With r²SCAN+rVV10, we obtain for orthorhombic Ca$_{3}$SiO(100)/cubic GaAs(110) a work of separation of 1.31 J/m², a shortest distance across of 2.23 Å and an interface dipole of -2.73 eV. Calculations on SrAu$_{2}$Zn$_{3}$ (space group P6/mmm, no. 191) with r2SCAN meta-GGA yield a volume of 19 Å³ per atom. With r²SCAN+rVV10 with HSE06 band edges, we obtain for the cubic BaSnO$_{3}$(100)/cubic Ge(100) heterointerface a valence offset (film less substrate) of -3.07 eV and a conduction offset (film less substrate) of -1.16 eV. With r2SCAN meta-GGA, we obtain for Sc2Hf3N4 (space group P-3m1) an energy given off on taking up solid Mg of 0.00 eV per Mg atom and a mass that the first step takes up as Mg of 0.0 %.